DFT results

Compound & Space group & Theory & Volume [Å³/atom] \\
\hline
tetragonal CuPt$_2$Sc & I4/mmm, No. 139 & r²SCAN+SOC & 15.2 \\